DFT results

r2SCAN run on monoclinic GaPd₂Te (P2₁/c) finished: volume = 19.0 Å³/atom